1. Cd3Zn3Se2Te4 (space group Cm): MACE-MPA-0 (machine-learned potential) (remark: without LO-TO splitting) maximum zone-center phonon frequency (no LO-TO splitting) 183 cm⁻¹
2. HfNiZn2 (space group F-43m): MACE-MPA-0 (machine-learned potential) (remark: without LO-TO splitting) maximum zone-center phonon frequency (no LO-TO splitting) 188 cm⁻¹